Crystal	Symmetry	Method	Result
AlNb2GaSb2	P-4m2	PET-OMat-S (machine-learned potential)	Voigt–Reuss–Hill shear modulus 52.06 GPa; E_VRH 135.7 GPa; stiffness matrix element C11 144.5 GPa; stiffness matrix element C12 120.1 GPa; stiffness matrix element C13 77.11 GPa; stiffness matrix element C33 195.8 GPa
YIrNiP2 (yttrium iridium nickel phosphide)	#119	MACE-MPA-0 (machine-learned potential)	Voigt–Reuss–Hill shear modulus 42.57 GPa; E_VRH 115.8 GPa; stiffness matrix element C11 239.5 GPa; stiffness matrix element C12 80.43 GPa; stiffness matrix element C13 101.5 GPa; stiffness matrix element C33 192.7 GPa
Rb2AcYTeS3	#6	PET-MAD-S 1.6 (machine-learned potential)	Voigt–Reuss–Hill shear modulus 23.46 GPa; E_VRH 57.73 GPa; highest phonon frequency at q = 0 for the cell used in the calculation 254.9 cm⁻¹; mixing enthalpy with respect to P2/m Rb2AcYTe4 and P2/m Rb2AcYS4 14.23 meV per atom; ν_VRH 0.230; longitudinal wave velocity of the polycrystalline aggregate 3.839 km/s
In7NP6	#160	SevenNet-l3i5 (machine-learned potential)	Voigt–Reuss–Hill shear modulus 33.14 GPa; E_VRH 84.57 GPa; stiffness matrix element C11 107.8 GPa; stiffness matrix element C12 40.31 GPa; stiffness matrix element C13 37.32 GPa; stiffness matrix element C33 120.4 GPa